Simulation summary

| Formula | Space group | Theory | Volume [Å³ per atom] |
|---|---|---|---|
| Mg2AgZn6 | C2/m, No. 12 | r2SCAN | 16.2 |